Simulation summary

compound & case & functional & remark & log10 P at 200 °C for that cell (dilute-gas permeability P in mol/(m·s·Pa)) & log10 P at 400 °C for that cell (dilute-gas permeability P in mol/(m·s·Pa)) & log10 P at 900 °C for that cell (dilute-gas permeability P in mol/(m·s·Pa)) \\
\hline
glassy SiO$_2$ & one HCl molecule, at the bottleneck of one simulation cell, within a ring of 8 Si and 8 O, centered 2.03 Å from the nearest atom of the unperturbed glass, shortest contact H···O 1.91 Å & transition-state theory on r2SCAN+rVV10 & not checked against measurements; a learned potential made the glass; uncertain by an order of magnitude or more; a real film may be far more permeable & -28.8 & -24.8 & -20.6 \\